Simulation summary

Within WC, Zr2MoAu (Fm-3m) is found to have a mean density of states in a window of roughly ±0.2 eV centred on E_F of 0.798 states/eV per atom and a mean magnitude of the group velocity on the Fermi surface of 3.984 10⁵ m/s.